Computed values

- monoclinic HgZn2CdSSe3 [Cm, No. 8], -0.75% biaxial strain in the (001) plane: DFT-PBEsol total energy per atom referenced to zero strain 0.652 meV per atom, mean in-plane stress σ_∥ (positive = tensile) -0.575 GPa
- monoclinic Ba4SiGeS4Se4 [Pm, No. 6], +0.75% uniaxial strain along [010]: DFT-HSE06 calculated direct gap E_g,dir 3.175 eV